DFT results

α-cristobalite SiO2(101) with 4.9 single silanols per nm², reaction O-GeCl3* + Sb(SiMe3)3 → O-GeCl2(Sb(SiMe3)2)* + SiMe3Cl (ligand swap with a co-reactant; following O-H* + GeCl4 → O-GeCl3* + HCl; the grafted Ge is bonded to one O of the surface), 1.63 nm² cell by r2SCAN+rVV10 => Ge-Sb bond length of the newly formed bond in the product 2.59 Å